Simulation summary

[DFT-r2SCAN] amorphous InGaZnO4, Ga atom (bonded to 4 O; 3.44 Å from the defect) at interstitial H (charge -1; as a hydroxyl; nearest metals Zn at 2.5 Å, Zn at 2.6 Å, In at 2.6 Å, In at 2.8 Å and Ga at 2.9 Å) (remark: not checked against measurements; a learned potential made the glass; metals trap two of the electrons, and in HSE06 such forms are almost never as stable as charge +1; includes a lasting rearrangement of the glass; without the cell's charged background, about 0.2 eV higher per unit of positive charge; with the core hole its sign may differ): initial-state Ga 1s binding-energy shift (relative to its element's mean in the defect-free film) = 0.04 eV, initial-state Ga 1s binding-energy shift (relative to the same atom without the defect) = -0.12 eV